Computed values

monoclinic AuNO2F6 in P2/m (at a pressure of 1 GPa) was studied in B3LYP, where its calculated minimum vertical band gap equals 4.358 eV.
monoclinic RbTlI2O6 in Pm was studied in HSE12s, where its calculated minimum vertical band gap equals 4.231 eV and its harmonic average of the effective mass of holes over crystal directions equals 0.860 mₑ.
InVO4 in Cmcm was studied in DD-r²SCANH, where its calculated minimum vertical band gap equals 5.885 eV.
tetragonal CdZn2SSe2 in I-4m2 was studied in HSE06, where its calculated minimum vertical band gap equals 2.121 eV.
Within HSE06, indium monophosphide (ε = +2.4% along [110], all other strain components zero) is found to have a calculated minimum vertical band gap of 1.161 eV. In experiments on unstrained InP (cubic (-43m), F-43m), the band gap is 1.35 eV.
tetragonal Li3AgBr4 in I-42m was studied in PBEsol+D3(BJ), where its calculated minimum vertical band gap equals 3.116 eV.
Within WC, 2H-zinc monosulfide (ε = +2.4% along [11-20], all other strain components zero) is found to have a calculated minimum vertical band gap of 1.923 eV. Experiment gives unstrained ZnS (2H, P63mc) a band gap of 3.91 eV (2 K, gap at Gamma).
Within vdW-DF-cx, rhombohedral As2SSe2 in R-3m (biaxially strained by -1.5% in the (0001) plane) is found to have a calculated minimum vertical band gap of 0.387 eV.
Within HSE06, trigonal YScAlN3 in P3m1 (-1.6% [1-100] uniaxial strain) is found to have a calculated minimum vertical band gap of 2.614 eV.
Sc2PbHfO6 in R3 was studied in HSE06, where its calculated minimum vertical band gap equals 4.301 eV, its VRH shear modulus G equals 67.46 GPa, its Young's modulus E in the Hill approximation equals 176.6 GPa, its elastic modulus C11 equals 282.0 GPa, its elastic modulus C12 equals 137.7 GPa and its elastic modulus C13 equals 91.34 GPa.
Within GLLB-SC, orthorhombic barium diazide in Fddd is found to have a calculated minimum vertical band gap of 6.415 eV.
tetragonal KAgH2F4 in I422 was studied in LDA, where its calculated minimum vertical band gap equals 2.721 eV.
Within HSE06, orthorhombic ScAlN2 in Pmc21 is found to have a calculated minimum vertical band gap of 3.372 eV.
orthorhombic Ti3GeO8 in Pmmm was studied in HSE06, where its calculated minimum vertical band gap equals 3.039 eV.
Within r²SCAN0, rhombohedral SnZnS2 in R3m is found to have a calculated minimum vertical band gap of 2.551 eV.
Within DD-r²SCANH, In5P4As in I-4m2 is found to have a calculated minimum vertical band gap of 1.195 eV.
orthorhombic Zn2HgTe3 in I212121 was studied in HSE06, where its calculated minimum vertical band gap equals 0.620 eV.
tetragonal In3Ga2Al2Sb7 in I-4m2 was studied in HSE06, where its calculated minimum vertical band gap equals 0.778 eV.
Within GW (G0W0 from r²SCAN), monoclinic Ag2Ga2SeSTe2 in C2 (biaxially strained by +1% in the (001) plane) is found to have a calculated minimum vertical band gap of 1.400 eV.
Rb2Ag2ThS4 in C2/m (on the lattice of K2Ag2ThS4) was studied in r²SCAN, where its calculated minimum vertical band gap equals 1.867 eV.
Within HSE06, monoclinic Ba4Au2AsP in P2/m is found to have a calculated minimum vertical band gap of 1.090 eV.
Within HSE06, LaYCu2S4 in P-3m1 (+0.75% biaxial strain in the (11-20) plane) is found to have a calculated minimum vertical band gap of 3.336 eV.
kesterite-type copper zinc tin sulphide was studied in evGW0@r²SCAN, where its calculated minimum vertical band gap equals 1.017 eV.
Within HSE06, orthorhombic dialuminum triselenide in Imm2 is found to have a calculated minimum vertical band gap of 2.493 eV. As measured, Al2Se3 (defect wurtzite, P63mc) has a band gap of 3.1 eV (300 K).
CuAu-ordered copper aluminium disulphide was studied in HSE06, where its calculated minimum vertical band gap equals 2.790 eV. Experimentally, CuAlS2 (I-42d) has a band gap of 3.45 eV.
monoclinic SnGe2S6 in C2/c was studied in GW (G0W0 from r²SCAN), where its calculated minimum vertical band gap equals 3.340 eV.
trigonal silver aluminium diselenide in P3m1 was studied in HSE03, where its calculated minimum vertical band gap equals 1.811 eV. In the lab, AgAlSe2 (chalcopyrite, I-42d) shows a band gap of 2.55 eV.
tetragonal KLiTe in P4/nmm was studied in PBEsol+D3(BJ), where its calculated minimum vertical band gap equals 2.775 eV.
Within GLLB-SC, In2AlN3 in P3m1 (-1% biaxial strain in the (0001) plane) is found to have a calculated minimum vertical band gap of 1.102 eV.
monoclinic SnGe3SeTe3 in Pm was studied in HISS, where its calculated minimum vertical band gap equals 0.990 eV.
2H-tungsten(IV) sulfide in P63/mmc (+0.75% [11-20] uniaxial strain) was studied in TASK, where its calculated minimum vertical band gap equals 1.961 eV. Measurements on unstrained WS2 (P63/mmc) find a smallest direct gap of 2.0 eV (300 K, A exciton transition energy, exciton binding not added).
Within r²SCAN, monoclinic Sr2HfPtO6 in C2/m (biaxially strained by +1.5% in the (001) plane) is found to have a calculated minimum vertical band gap of 2.188 eV.